{"formula": "Ag3CuNa2Cl6", "sg": "C2, no. 5", "case": "biaxially strained by -3.6% in the (100) plane, cell otherwise fixed", "xc": "DFT-PBEsol", "mean nearest-neighbor separation [Å]": 2.431, "distance from Na to its farthest first-shell neighbor [Å]": 2.707}
{"formula": "ScHfNi", "sg": "P4/nmm", "case": "on the lattice of YHfNi", "xc": "DFT-r2SCAN", "mean nearest-neighbor separation [Å]": 2.603, "d_avg (Sc site to first-shell neighbours) [Å]": 2.600}